DFT results

DFT-r2SCAN predicts that Ca4Bi6O13 (Amm2) (at 10 GPa) has a volume of 14.6 Å^3/atom.

r²SCAN+D4 predicts that Ba4SeTe3 (Pmmm) (-0.8% biaxial strain in the (001) plane) has a softest optical mode frequency at q = 0 (negative if unstable) of 42.59 cm^-1, an ε$_∞$ (isotropic average) of 5.258 and a polarization-averaged long-wavelength refractive index of 2.293.

DFT (LDA) predicts that tetragonal CsIn$_4$I$_5$ (I4/m) has a volume of 40.8 Å^3/atom.

DFT-PBEsol gives Hf6N2O (P-31m) (at 5 GPa) (remark: without LO-TO splitting) a top zone-centre optical mode of 554 cm^-1.

rVV10 predicts that Ga2AlB2N5 (R3m) has a formation energy of -0.65 eV/atom.

rigid-ion Morse (force field) predicts that NaCl-type BaO (under uniaxial strain of +2.4% in the [001] direction) has a volume of 21.2 Å^3/atom.

DFT-PBEsol predicts that CaSiO3 (Imma) (remark: without LO-TO splitting) has a top zone-centre optical mode of 887 cm^-1.

DFT-r2SCAN predicts that W2MoGeC4 (P3m1) (-0.5% biaxial strain in the (11-20) plane) has a cell length a of 3.167 angstrom, a c lattice constant of 11.47 angstrom, a ρ$_{calc}$ of 9.685 g/cm³, an avg. NN distance r$_{NN}$ of 1.986 angstrom, a shortest C–neighbor distance in the first coordination shell of 1.941 angstrom and a longest C bond length in the first coordination shell of 2.088 angstrom.